First-principles data

At the PBEsol level, Nb3C2I (P-3m1, no. 164) shows an average DOS within approximately ±0.4 eV of the Fermi level of 0.466 states/eV per atom.

At the PBEsol+U level, HfZrVTiO8 (Cmm2) (remark: doubtful) shows a hole effective mass (harmonic mean over directions) of 2.166 m_e.

At the PBEsol level, a Ni_Cu center in InCu3O2 (R-3m, no. 166) (sublattice concentration 1/12) shows a unit-cell edge length a of 5.658 Å, a unit cell dimension c of 9.751 Å, an average distance from the impurity site to the 2 nearest atoms of 1.822 Å and a ΔV/V (per-atom volumes) of -2.388 %.

According to SCAN, a Cl_Se center (6-fold site) in a sheet of Bi2Se3 (+1% in-plane biaxial strain, 8.33% Cl doping) (remark: doubtful: the moment doesn't fit the electron count, so bands are partly filled on this k-mesh) has a total spin moment per cell of 0.556 μB and a largest on-site spin moment of 0.041 μB.

At the HSE06@PBE level, InGaAlN3 (P2_1, no. 4) shows a calculated Eg^dir of 3.046 eV.

According to PBEsol, the (100) surface of BaCaZr2O6 (Imm2) (8.8 Å film) has a conduction band minimum below the vacuum level of 2.41 eV.

At the PBE level, Y2Sc3N5 (C2/m, no. 12) shows a unit-cell edge length a of 10.97 Å, a length of lattice vector b of 3.316 Å, a unit cell dimension c of 8.131 Å, a calculated density of 4.941 g/cm3, a mean nearest-neighbour distance of 2.265 Å and a conventional-cell β of 119.6 degrees.

At the HSE06 level, a sheet of VSnS4 (C2/m) (2 layers) shows a largest on-site spin moment of 1.163 μB.

According to PBE+D3(BJ), an isolated sheet of HfSnSe4 (P2/m, no. 10) (1 monolayer) has a calculated Eg of 0.00 eV.

At the TPSS level, Fe2PtPd (I4/mmm, no. 139) shows an average DOS within approximately ±0.4 eV of the Fermi level of 0.677 states/eV per atom, a spin polarization near the Fermi level of -47.69 % and a largest on-site spin moment of 2.928 μB.

At the r²SCAN level, the (110) surface of MnRhP4 (P2/m) (9.7 Å film) shows an average DOS within approximately ±0.2 eV of the Fermi level of 0.341 states/eV per atom, a spin polarization near the Fermi level of -50.67 % and a largest on-site spin moment of 1.396 μB.

At the PBE level, Ta2AsP (010) (Imm2, no. 44) (3.4 Å thick film) shows a VBM depth below vacuum of 4.81 eV.